DFT (PBEsol) run on ZrP2 (Pnma, no. 62), ε_[010] = -1.5%, uniaxial finished: longest distance from P to its first shell of neighbours = 2.793 Å, mean transverse strain = 0.354 %
DFT-LDA run on Hf2CO2 (I-4m2, no. 119), P = 3 GPa finished: computed band gap = 0.42 eV
DFT (PBEsol) run on SrFeCdBi (I4/mmm, no. 139) finished: density of states within about 0.2 eV of the Fermi level = 1.097 states/eV per atom, largest spin moment on one atom = 2.140 μB
mBJ run on MnZnTe2 (Cm, no. 8) finished: net moment = 0.00 μB per atom
SevenNet-0 (machine-learned potential) run on MnFePtNi9 (P4mm, no. 99) finished: shear modulus (Hill average) = 59.65 GPa, Young's modulus (Hill average) = 162.7 GPa, elastic constant C11 = 246.0 GPa, elastic constant C12 = 174.0 GPa, elastic constant C13 = 178.1 GPa, elastic constant C33 = 241.5 GPa
DFT (PBEsol) run on SiGe5N8 (Pm, no. 6), ε_[010] = -0.5%, uniaxial finished: volume = 12.0 Å³ per atom
DFT-LDA run on Li2NbOsS6 (R3, no. 146) finished: density = 4.847 g/cm³, mean distance to the nearest neighbour = 2.340 Å, lattice constant a = 6.070 Å, lattice constant c = 15.76 Å, mean distance from the S site to its 3 nearest neighbours = 2.366 Å
DFT-LDA run on PbZnSe2 (R3m, no. 160) finished: energy of formation = -0.48 eV per atom
DFT (PBEsol) run on HfZr2TiO8 (C222) finished: volume = 13.4 Å³ per atom
WC run on MnFeCo3Pt3 (R-3m, no. 166) finished: energy of formation = -0.08 eV per atom
DFT (PBEsol) run on Ni4SiGe3 (Cm) finished: volume = 12.8 Å³ per atom
DFT (PBEsol) run on orthorhombic tridymite (SiO2) (C222_1, no. 20) finished: energy of formation = -2.90 eV per atom [measured: SiO2 (phase not stated): formation enthalpy = -910.7 kJ/mol, or -3.146 eV/atom (298 K)]
SevenNet-l3i5 (machine-learned potential) run on WGeSi (I4mm, no. 107), (001) in-plane biaxial strain of +1.5% finished: lowest optical phonon at the zone centre (negative if imaginary) = 144.5 cm⁻¹
DFT (PBE) run on Mg4Cr2Ag3 (C2/m, no. 12) finished: largest spin moment on one atom = 3.770 μB
DFT (PBE) run on InSbSeTe2, sheet, on the lattice of BiSbSeTe2 (remark: doubtful) finished: electron affinity = 4.87 eV
r2SCAN meta-GGA run on Sc3Al2InN6 (P1, no. 1), P1 ordered phase finished: volume = 10.7 Å³ per atom